Calculated properties

compound & symmetry & case & functional & remark & result \\
\hline
amorphous In2O3 & - & O atom (bonded to 4 In; 3.52 Å from the defect) at an O vacancy (charge +2; the missing O was bonded to 4 In; nearest metals In at 2.1 Å, In at 2.2 Å, In at 2.3 Å, In at 2.7 Å and In at 3.5 Å) & HSE06 on r²SCAN geometries & such values missed their lab check; a learned potential made the glass; the structure isn't a minimum in HSE06; includes a lasting rearrangement of the glass; the sign means little, as η is near 1 & quadrupole coupling C_Q of ¹⁷O -3.16 MHz \\
aniline adsorbed on bare Cu(100) & - & coverage 0.99 per nm², intact & r²SCAN+rVV10 & - & deformation energy of the surface 0.12 eV; deformation energy of the adsorbate 0.25 eV; interaction energy of the deformed adsorbate and surface -1.79 eV; nonlocal dispersion term of the adsorption energy -0.68 eV \\
atomic H adsorbed on Ru(0001) precovered with 1.3 PhEt per nm² & - & 1.59 nm² cell, PhEt: ethylbenzene & rev-vdW-DF2 & this method missed its lab check on clean surfaces; the clean surface's cell may differ in width & change in adsorption energy from the clean surface (positive if weaker) 0.03 eV \\
pristine W(110) & - & reaction Mo(NtBu)2(NMe2)2 → Mo(NtBu)2(NMe2)* + NMe2* (Mo(NtBu)2(NMe2)2 = bis(tert-butylimido)bis(dimethylamido)molybdenum) at a full inhibitor layer of 3-hexyne (bound by hexyne → C6H9* + ½ H2; 3.4 per nm²), A = 1.48 nm², P = 10 Pa & transition-state theory on optB88-vdW//r²SCAN+rVV10 & not checked against measurements; a higher saddle may lie on the way; a product has no bond to the surface, and might desorb; its electronic state is in doubt; the product can fall back, so it assumes a further step that takes 1 s; with estimated vibrations & log10 of the net rate per site in s⁻¹, ignoring competing reactions (150 °C) -46.6; log10 of the net rate per site in s⁻¹, ignoring competing reactions (250 °C) -41.5; log10 of the net rate per site in s⁻¹, ignoring competing reactions (350 °C) -38.0 \\
pyridine adsorbed on bare cubic TaN(100), distorted & - & molecular adsorption, coverage 0.65 nm⁻² & r²SCAN+rVV10 & the thin slab distorts; the surface is metastable, as it has a lower form & deformation energy of the surface 0.96 eV; deformation energy of the adsorbate 1.84 eV; interaction energy of the deformed adsorbate and surface -5.31 eV; nonlocal dispersion term of the adsorption energy -0.63 eV \\
Si(nPr)Cl3 adsorbed on β-Si3N4(0001) with 6.0 NH2 and 6.0 NH per nm² & - & molecular adsorption, coverage 0.67 nm⁻² & r²SCAN+rVV10 & - & shortest nonbonded distance from adsorbate Cl to surface H 2.66 Å; largest change in Si-Cl bond length on adsorption 0.015 Å \\
C & Fd-3m, No. 227 & substitutional Ni (Ni_C), μ_tot(q = +2) = 0 μB, μ_tot(q = +1) = 1 μB & r²SCAN & such values missed their lab check & relaxation energy (charge +2, from the geometry of charge +1) 0.21 eV; Huang Rhys factor (charge +2, from the geometry of charge +1) 4.6; effective phonon energy (charge +2, along the +2/+1 configuration coordinate) 46 meV; relaxation energy (charge +1, from the geometry of charge +2) 0.19 eV; Huang Rhys factor (charge +1, from the geometry of charge +2) 4.2; effective phonon energy (charge +1, along the +2/+1 configuration coordinate) 46 meV \\
nitrogen vacancy point defect sitting on the 180° wall between polar domains, wall plane (10-10), in AlN with the wurtzite (B4) structure & - & zigzag inversion domain wall IDB*, defect charge +3, one defect in every 185 Å² of wall plane, wall held planar throughout its motion & r²SCAN on r²SCAN+rVV10 geometries & not checked against measurements; the path didn't fully converge; uncorrected for its images' field, which can attract the wall & barrier for the wall to step through the defect (easier direction) 4.213 eV; barrier for the wall to step through the defect (harder direction) 5.228 eV; highest overall climb for the wall to pass the defect (easier direction) 6.526 eV; highest overall climb for the wall to pass the defect (harder direction) 6.526 eV \\
bare Ir(111) surface & - & Si atom (bonded to O and 3 C) of intact adsorbed SiMe3(OMe), surface coverage 0.98 nm⁻² & RPBE ΔSCF on r²SCAN+rVV10 geometries & its lab check passed, but had no case like this & core-level Si 2p3/2 binding energy (from the Fermi level, calibrated to one measured line) 100.79 eV \\
H/Si(001)-(2×1) & - & reaction Ge (second layer) + Si (top layer) → Ge (top layer) + Si (second layer) (direct exchange between the top two layers; the two bonded atoms swap places directly, with no adatom or vacancy to help), surface cell area 2.36 nm² & HSE06-D3(BJ)//r²SCAN+rVV10 & not checked against measurements; a bare dimer is flat rather than buckled in some state; a higher saddle may lie on the way & activation barrier 3.71 eV; reverse barrier 3.61 eV \\
perovskite SrTiO3 with 2 Ta for Ti and 1 Sr vacancy in 8 formula units & - & lowest arrangement found, stress-free, space group P2, pseudocubic axes a ≤ b ≤ c, single domain at 0 K and fixed strain & GGA-PBEsol & the same calculation in r2SCAN+rVV10 missed its lab check; a very soft mode makes the permittivity uncertain along one axis; the cell is polar, so this may be a frozen ferroelectric's response; omits the quantum motion that keeps real SrTiO3 non-polar & mean static permittivity 261; static permittivity along a 347; static permittivity along b 377; static permittivity along c 59.5 \\
amorphous In-Ga-Zn-O (In:Ga:Zn = 2:1:3) & - & In atom (bonded to 6 O; to 5 O without the defect; 3.84 Å from the defect) at interstitial H (charge -1; as H on metal; nearest metals Zn at 1.6 Å, Zn at 1.7 Å, In at 2.9 Å, In at 3.1 Å and Zn at 3.3 Å) & r²SCAN & not checked against measurements; a learned potential made the glass; usually not the lowest form at this charge; without the cell's charged background, about 0.2 eV higher per unit of positive charge; with the core hole its sign may differ & initial-state In 1s binding-energy shift (relative to its element's mean in the defect-free film) -0.04 eV; initial-state In 1s binding-energy shift (relative to the same atom without the defect) -0.12 eV \\
acid dissociation [CrCl4(H2O)2]⁻ ⇌ [CrCl4(OH)(H2O)]²⁻ + H⁺ in aqueous solution & - & - & r²SCAN-D4/SMD//B3LYP-D4 with no outer waters and a literature proton hydration energy & the same calculation in ωB97M-V/SMD missed its lab check; the method's mean absolute error on like measurements is 4.0 log units & pKa at 25 °C 9.9 \\
amorphous In-Ga-Zn-O (In:Ga:Zn = 3:1:2) & - & O atom (bonded to 1 Ga and 3 Zn; 3.15 Å from the defect) at interstitial H (charge -1; as a hydroxyl; nearest metals Ga at 2.5 Å, In at 2.8 Å, Zn at 2.8 Å, Zn at 3.2 Å and Ga at 3.3 Å) & HSE06 on r²SCAN geometries & such values missed their lab check; a learned potential made the glass; it may ionize in a larger cell; metals trap two of the electrons, and in HSE06 such forms are almost never as stable as charge +1 & quadrupole coupling C_Q of ¹⁷O -1.25 MHz \\
single Ru atom on freestanding 1H-phase WS2 monolayer with two S vacancies on opposite faces at nearest sites & - & adsorbed state, 79-atom supercell of the sheet & HSE06+rVV10 on r²SCAN+rVV10 geometries & - & highest filled level relative to the vacuum (on the atom's side) -5.71 eV; lowest empty level relative to the vacuum (on the atom's side) -4.00 eV \\
pristine Mo(110) & - & MoO2Br2 adsorbed on a full inhibitor layer of (dimethylamino)trimethylsilane (bound by SiMe3(NMe2) → SiC5H14N* + ½ H2; 2.0 per nm²), 1.54 nm² surface unit cell & transition-state theory on rev-vdW-DF2//r²SCAN+rVV10 & not checked against measurements; the inhibitors move aside, over an unknown barrier; with estimated vibrations & Arrhenius activation energy of molecular desorption (400 °C) 4.28 eV; log10 of the rate constant of molecular desorption in s⁻¹ (250 °C) -23.0; log10 of the rate constant of molecular desorption in s⁻¹ (400 °C) -13.8; log10 of the rate constant of molecular desorption in s⁻¹ (550 °C) -8.0 \\
NiAl & Pm-3m, No. 221 & [010]-oriented step edge on the aluminum-terminated (100) face, (201) vicinal, 5.7 Å terraces, step height 1 layer, no reconstruction, 2nd-lowest-energy edge termination (PBEsol, midpoint μ), min. CN = 6 at Al, Al excess 0.5 atoms/period vs bulk + terraces & GGA-PBEsol & - & lowering of the step energy by relaxation (per period) 19 meV; number of missing neighbours per period (within 2.98 Å, beyond the terraces') 6; step period 2.86 Å; step height 2.86 Å \\
adlayer of iPr-dad on Si-terminated NiSi2(111) & - & 1.54 nm² cell, iPr-dad: 1,4-diisopropyl-1,4-diazabutadiene & rev-vdW-DF2 & not checked against measurements; the surface itself rearranges; a forced packing, past saturation & mean adsorption energy per adsorbate (negative if bound) (2.6 per nm²) -1.05 eV; mean adsorption energy per adsorbate (negative if bound) (3.3 per nm²) 0.43 eV \\
amorphous In-Ga-Zn-O (In:Ga:Zn = 1:2:1) & - & O atom (bonded to 1 Ga and 2 Zn; 3.48 Å from the defect) at an O vacancy holding two H (charge 0; as two H on metals; the missing O was bonded to 1 In, 2 Ga and 1 Zn; nearest metals Zn at 1.9 Å, Ga at 2.0 Å, In at 2.2 Å, Ga at 3.0 Å and Ga at 3.2 Å) & LAK on r²SCAN geometries & such values missed their lab check; a learned potential made the glass; includes a lasting rearrangement of the glass & quadrupole coupling C_Q of ¹⁷O 3.24 MHz \\
Ti substituting for Cu at the Σ5 (310)[001] symmetric tilt grain boundary in θ-CuAl2 & - & most stable site, one solute atom per 0.91 nm² & r²SCAN & a lower, rearranged form isn't counted & shortest Ti-Cu distance from the solute 2.55 Å; shortest Ti-Al distance from the solute 2.66 Å; Bader charge of the Ti solute 0.91 e; Hirshfeld magnetic moment of the Ti solute 0.00 μB; Voronoi volume of the Ti solute 16.1 Å³ \\
amorphous InGaZnO4 (cooled at 270 K/ps) & - & O atom (neighbours Ga at 1.82 Å (which has 4 O), In at 2.03 Å (4 O), Zn at 2.18 Å (3 O); 1.95 Å from the defect) at an O vacancy holding one H (charge 0; as H on metal; the missing O was bonded to 1 In, 1 Ga and 1 Zn; nearest metals Zn at 1.4 Å, Ga at 2.0 Å, In at 3.0 Å, In at 3.2 Å and Ga at 3.3 Å) & r²SCAN & not checked against measurements; a learned potential made the glass; it may ionize in a larger cell; this form is never the stable one in HSE06 & isotropic ¹⁷O hyperfine coupling -49.7 MHz; principal ¹⁷O hyperfine value (smallest in size) -31.2 MHz; principal ¹⁷O hyperfine value (middle in size) -31.7 MHz; principal ¹⁷O hyperfine value (largest in size) -86.3 MHz \\
the aqueous equilibrium [MoOF(OH)3]⁻ + HF ⇌ [MoOF2(OH)2]⁻ + H2O & - & - & ωB97M-V/C-PCM//B3LYP-D4 with no outer waters & not checked against measurements, and ωB97M-V/SMD's mean absolute error on binding constants is 8.1 log units & log10 of the equilibrium constant at 25 °C 7.1 \\
amorphous In-Ga-Zn-O (In:Ga:Zn = 2:2:1) & - & In atom (neighbours O at 2.01, 2.10, 2.14, 2.21, 2.39 and 2.51 Å; nearest metal Ga at 2.96 Å; 2.54 Å from the defect) at interstitial H (charge +1; as a hydroxyl; nearest metals Zn at 2.3 Å, In at 2.5 Å, Zn at 2.6 Å, In at 2.6 Å and In at 2.8 Å) & LAK on r²SCAN geometries & such values missed their lab check, which had only other elements; a learned potential made the glass & quadrupole coupling C_Q of ¹¹⁵In 326 MHz; field-gradient asymmetry η 0.70 \\
clean (2 × 1) Si(001) surface & - & band of the scissor of AsH2 bonded to Ge (one mode per cell) at the reacting site after the step AsH3(g) → AsH2* + H* (at neighbouring atoms of two dimers in one row (bare Ge and bare Ge)), 2.4 nm² supercell & r²SCAN+rVV10 & the product may have lower forms & harmonic wavenumber 972 cm-1; harmonic wavenumber with D in place of H 692 cm-1 \\
reaction RhCl(PF3)2* + Si* → Rh(PF3)2* + SiCl* on Si-terminated MnP-type RhSi(011) (axes b < a < c) & - & - & optB88-vdW//rev-vdW-DF2 & this method puts whole depositions too far uphill & reaction energy (each species adsorbed separately) -0.19 eV \\
polar orthorhombic HfO2 & Pca2_1, No. 29 & Y substituting for Hf (Y_Hf), μ_tot(q = 0) = 1 μB, μ_tot(q = -1) = 0 μB & DD-r²SCAN & the same atoms are lower as another defect; such values missed their lab check & effective phonon energy (charge 0, along the 0/-1 configuration coordinate) 26 meV; relaxation energy (charge -1, from the geometry of charge 0) 1.36 eV; Huang Rhys factor (charge -1, from the geometry of charge 0) 41; effective phonon energy (charge -1, along the 0/-1 configuration coordinate) 28 meV; emission width at 0 K (electron capture at charge 0) 0.55 eV \\
alpha-SnO & P4/nmm, No. 129 & Mn substituting for Sn (Mn_Sn) & r²SCAN+rVV10 with HSE06 band edges & this method missed its lab check & only stable charge 0.00 e \\
CuAu-I Ga0.5Al0.5As & - & O substituting for As (O_As), ordered alloy, chemical potentials referenced to the elemental phases & r²SCAN with HSE06 band edges & not checked against measurements & formation energy with Fermi level in mid gap -1.49 eV; most stable charge with Fermi level in mid gap 1 e \\
W5Si3 & I4/mcm & randomly placed W vacancies, 6.2 per 100 lattice sites, or 10% of the W sites & GGA-PBEsol & - & density 13.7 g/cm³; volume change from the perfect crystal with as many sites (uncertain by 0.5 points or more) -2.0 % \\
gas-phase ion-pair formation e⁻ + BCl2(NHMe) → BCl2⁻ + NHMe⁺ (rearranged) + e⁻ & - & - & CCSD(T)//ωB97X-D3(BJ) & not checked against measurements & thermochemical threshold energy at 0 K 10.13 eV \\
a-SiO2 (4.1 OH/nm²) & - & reaction Ru(tmm)(CO)3 → Ru(tmm)(CO)2* + CO (Ru(tmm)(CO)3 = tricarbonyl(trimethylenemethane)ruthenium) at a full inhibitor layer of 1,3-dimethylimidazol-2-ylidene (bound by IMe + H* → C5H9N2*; 0.7 per nm²), 1.45 nm² surface unit cell & r²SCAN+rVV10 & not checked against measurements; from a constrained structure, not a true saddle; one patch of a glass that a learned potential made; the slab has a lower form & transition-state energy (relative to the separated reactants) 0.95 eV; activation barrier (from the adsorbed state) 1.66 eV; shift of the transition-state energy by the inhibitor (inhibited less uninhibited surface, each at its best site) -0.08 eV \\
the reaction C6H6* → cyclo[CCHCHCHCHCH]* + H* on Al-terminated Al3Ti(110) & - & - & RPBE//rev-vdW-DF2 & the reactant is unbound in this method, so this means little & activation barrier from the adsorbed reactant 1.78 eV \\